Simulation summary

Compound & Space group & Case & Method & γ$_{surf}$ [J/m^2] \\
\hline
NpAsTe & P4/nmm & (100) surface, 8.1 Å film & DFT-PBEsol & 1.06 \\